Simulation summary

We ran PBEsol on HSE06 geometries on the complex formed by a Mg vacancy and a N-on-O substitution in magnesium oxide in Fm-3m (charge -2, spin 1/2, about C4v symmetry, nucleus: Mg with 5 O at 2.07 to 2.11 Å and 1 N at 2.10 Å, 2.1 Å from the atom with the most spin) and found that its magnesium-25 quadrupole coupling constant eQV_zz/h is 0.24 MHz and its N↑ − N↓ in the atom's Voronoi cell is 0.052 electrons.